Calculated properties

| Crystal | Symmetry | Functional | Result |
|---|---|---|---|
| RbLiTlI3 | P21/m | r2SCAN+rVV10 | quadrupole coupling size (Li) 0.033 MHz; highest NQR line (Li) 0.019 MHz; field gradient Vzz (Tl) 3.82 ×10²¹ V/m²; field gradient's asymmetry (Tl) 0.67 |
| triclinic K₂Zn(NH₂)₄ | P1̄, triclinic | HSE06 hybrid DFT | calculated band gap 3.5 eV |